DFT results

(Zn, W) co-doped TiO₂ in the α-PbO₂ structure (1 Zn and 1 W on Ti sites per 16 f.u.) (lowest-energy configuration found, zero stress, space group P1) was studied in r2SCAN+rVV10 (remark: not checked against measurements; the α-PbO2-type cell's phonons weren't tested), where its smallest unit cell dimension equals 4.547 angstrom, its middle lattice parameter equals 4.904 angstrom, its length of the longest cell axis equals 5.525 angstrom, its V/f.u. equals 30.80 Å³ and its maximum displacement from an ideal lattice site equals 0.13 angstrom.